Calculated properties

crystal	case	theory	remark	result
amorphous HfO2 with 6.7 OH per 100 Å² of surface	reaction FC6H4NH2 → FC6H4NH2* (which only swaps a proton with the surface), supercell area of 1.19 nm²	r²SCAN+rVV10	not checked against measurements; one patch of a glass that a learned potential made; other bonds change too; the step only swaps a proton, and leaves the molecule whole	reaction energy to the adsorbed products, relative to the separated reactants -1.39 eV
SiH(CH3)2(ads) → Si(CH3)2(ads) + H(ads) on the Ir(111) surface	-	RPBE//rev-vdW-DF2	not checked against measurements	reaction energy with each species adsorbed separately -1.03 eV
cleavage of nitrogen from surface-bound CH2N, with CH2 and N both staying adsorbed, on Al3Ti(110) terminated by aluminum	-	rev-vdW-DF2	not checked against measurements	reaction energy with each species adsorbed separately -0.24 eV
hydroxylated m-ZrO2(-111) with 4.5 bridging OH/nm²	reaction O-H* + Hf(NEtMe)4 → O-Hf(NEtMe)3* + HNEtMe (Hf(NEtMe)4 = tetrakis(ethylmethylamido)hafnium), supercell area of 1.33 nm²	rev-vdW-DF2//r²SCAN+rVV10	not checked against measurements	reaction energy to the adsorbed products, relative to the separated reactants -3.88 eV; net reaction energy with reactants and products at infinite separation -2.66 eV; energy of desorption of the volatile product 1.22 eV
H transfer to the surface, AlH2(N(CH3)3)* → AlH(N(CH3)3)* + H*, on Cu(111)	-	rev-vdW-DF2	this method puts whole depositions too far uphill	reaction energy with each species adsorbed separately -0.01 eV
the reaction Mo(NH3)F6* → Mo(NH2)(HF)F5* on Mo/N-terminated β-Mo2N(001)	-	RPBE//rev-vdW-DF2	this method puts whole depositions too far uphill	reaction energy with each species adsorbed separately 0.88 eV
SiH3CH2CHCH2(ads) → CH2CHCH2(ads) + SiH3(ads) on mixed-terminated (Ni/Si) NiSi(111)	-	optB88-vdW//rev-vdW-DF2	not checked against measurements	reaction energy with each species adsorbed separately -0.97 eV
clean W(110)	reaction Ru(EtCp)(dmpd) → C14H19Ru* + H* (by C-H scission; Ru(EtCp)(dmpd) = (2,4-dimethylpentadienyl)(ethylcyclopentadienyl)ruthenium), supercell area of 1.13 nm²	RPBE//r²SCAN+rVV10	not checked against measurements	reaction energy to the adsorbed products, relative to the separated reactants -3.11 eV
reaction Ru(Me-amd)* → Ru* + Me-amd* on Al-terminated RuAl(100)	Me-amd: N,N'-dimethylacetamidinate	r²SCAN+rVV10//rev-vdW-DF2	this method puts whole depositions too far uphill	reaction energy with each species adsorbed separately -0.65 eV
clean (001) surface of C54-TiSi2	reaction [C4H9S]* + MoCl5 → Cl* + [C4H9S]MoCl4 at a full inhibitor layer of butanethiol (bound by BuSH → C4H9S* + H*; 5.1 per nm²), less one molecule per cell,, supercell area of 1.57 nm²	rev-vdW-DF2//r²SCAN+rVV10	not checked against measurements; the slab has a lower form	net reaction energy with reactants and products at infinite separation 0.18 eV
reaction cyclo[CH(CH(CH3)2)CH2CH2CH(CH3)CH2CH2]* → cyclo[C(CH(CH3)2)CH2CH2CH(CH3)CH2CH2]* + H* on Ru(0001)	-	r²SCAN+rVV10//rev-vdW-DF2	not checked against measurements	reaction energy with each species adsorbed separately 0.04 eV
Cu2O(100) with 5.6×10¹⁴ cm⁻² bridging OH (copper native oxide model)	reaction [C2H3O2]* + MoCl5 → Cl* + [C2H3O2]MoCl4* at a full inhibitor layer of acetic acid (bound by AcOH + OH* → C2H3O2* + H2O; 5.6 per nm²), supercell area of 1.43 nm²	rev-vdW-DF2//r²SCAN+rVV10	not checked against measurements	reaction energy to the adsorbed products, relative to the separated reactants -0.40 eV